Computed values

Formula; Symmetry; Method; Result
strontium calcium gold antimonide SrCaAuSb; F4̄3m; r²SCAN+rVV10 and r²SCAN; "piezoelectric stress coefficient e33 maximized over crystal orientation 0.05 C m⁻²; piezoelectric coefficient d33 maximized over crystal orientation 1.4 pC/N; largest shear component of the piezoelectric strain tensor 2.4 pC/N; hydrostatic charge coefficient dh (absolute value) 0.0 pC/N; largest longitudinal piezoelectric voltage constant 4.4 mV m/N; maximum thickness-mode electromechanical coupling coefficient k_t² 0.0 %"
SeS; C2; r²SCAN+rVV10 and r²SCAN; "piezoelectric stress coefficient e33 maximized over crystal orientation 0.32 C m⁻²; piezoelectric coefficient d33 maximized over crystal orientation 29.9 pC/N; hydrostatic charge coefficient dh (absolute value) 12.0 pC/N; largest longitudinal piezoelectric voltage constant 413 mV m/N; maximum thickness-mode electromechanical coupling coefficient k_t² 8.0 %; peak electromechanical coupling k² of the shear thickness mode 16.9 %"